{"compound": "CoRhAl₂", "space_group": "No. 123", "method": "r2SCAN", "free-carrier plasma energy without interband screening [eV]": 4.01, "smallest eigenvalue of the unscreened plasma frequency tensor [eV]": 3.38, "lowest plasmon energy [eV]": 20.31, "opaque-surface solar absorptance α_sol [%]": 46, "daylight transmission at 10 nm thickness [%]": 32, "spectral width of the hyperbolic regime [eV]": 0.00}
{"compound": "SrYAgTe₂S", "space_group": "No. 63", "method": "r2SCAN+rVV10", "second-order elastic constant C44 [GPa]": 27.4, "second-order elastic constant C55 [GPa]": 24.9, "second-order elastic constant C66 [GPa]": 35.0}